First-principles data

Task: estimate the rev-vdW-DF2 result for COOH adsorbed on the Pt(111) surface.
Answer: net Bader charge of the adsorbate -0.09 e, ΔΦ (after minus before adsorption) at one adsorbate per 1.29 nm² -0.10 eV and highest harmonic vibrational frequency of the adsorbate 3544 cm⁻¹

Q: What does GGA-PBEsol give for anatase TiO2 with 2 Al for Ti and 1 O vacancy in 8 formula units (lowest arrangement found, (101) film at +2% biaxial strain, space group P-1, the ideal anatase cell's axes) (remark: the same calculation in PBEsol on the r2SCAN+rVV10 structure missed its lab check; for one orientation of the dopants)?
A: The high-frequency dielectric constant along a is 5.48, the high-frequency dielectric constant along b is 5.36 and the electronic (ion-clamped) permittivity along c is 5.44.

Q: What does PBEsol + Boltzmann transport with a constant mean free path give for Zr₃NiO (space group Cmcm, no. 63) (structure optimized with r2SCAN, axes chosen so that b > c > a) (remark: the same calculation in r2SCAN missed its lab check)?
A: The apparent charge-carrier density from the modulus of the mean Hall constant at 295 K is 3.80 ×10²² cm⁻³ and the μH(295 K) per nm of mean free path is 1.04 cm²/Vs.

Q: What does scalar-relativistic r²SCAN give for an isolated neutral F–Cu atom pair (lowest-energy electronic solution found)?
A: The highest occupied one-electron energy level at an internuclear separation of 0.15 Å is -6.73 eV, the highest occupied one-electron energy level at an internuclear separation of 0.2 Å is -6.13 eV, the highest occupied one-electron energy level at an internuclear separation of 0.25 Å is -5.51 eV, the highest occupied one-electron energy level at an internuclear separation of 0.3 Å is -5.13 eV, the highest occupied one-electron energy level at an internuclear separation of 0.35 Å is -7.70 eV and the highest occupied one-electron energy level at an internuclear separation of 0.4 Å is -7.77 eV.

Q: What does rev-vdW-DF2 give for a single molybdenum solute atom on a substitutional site 4.5 Å below the (111) surface of palladium?
A: The height h of Mo above the top atoms of the bare surface is -4.48 Å, the off-site displacement of Mo is 0.03 Å, the shortest Mo–Pd distance is 2.69 Å, the AIM atomic charge q_Mo is 1.08 e and the largest atomic displacement in the host lattice is 0.05 Å.

Task: estimate the r²SCAN+SOC + Boltzmann transport with a constant mean free path result for La3Pd5Si (space group Imma) (r2SCAN structure, axes a < c < b) (remark: the same calculation in r2SCAN missed its lab check).
Answer: ordinary Hall coefficient R0 at 295 K in a weak field parallel to a (negative for electron-like carriers) -7.66 ×10⁻¹⁰ m³/C, ordinary Hall effect (OHE) coefficient in a weak b-axis magnetic field at 295 K (negative for electrons) -2.50 ×10⁻¹⁰ m³/C, low-field ordinary Hall coeff. (295 K, B ∥ c, n-type negative) -4.47 ×10⁻¹⁰ m³/C and ordinary RH at 295 K (low-field limit, directional average, negative if electron-like) -4.87 ×10⁻¹⁰ m³/C

Task: estimate the ωB97M-V//ωB97X-D3(BJ) result for the gas-phase ion-pair formation e⁻ + InMe2(O2CH) → InMe2⁺ + O2CH⁻ + e⁻ (remark: not checked against measurements).
Answer: thermodynamic energy threshold E_thr at 0 K 7.06 eV

Q: What does r²SCAN+rVV10 give for the reaction GeCl4(g) → GeCl3* + Cl* (dissociative adsorption) at two bonded surface atoms (bare Ge and bare Ge) on otherwise H-terminated Ge(110) (surface cell area 1.36 nm²)?
A: The zero-point vibrational energy (ZPVE) correction to the barrier height, measured from the adsorbed state is 0.00 eV, the ZPE correction to the transition state energy, referenced to the separated reactants is 0.01 eV, the zero-point vibrational energy (ZPVE) correction to the adsorption energy of the reactant before it reacts is 0.01 eV and the change in zero-point energy from the separated reactants to the product is 0.03 eV.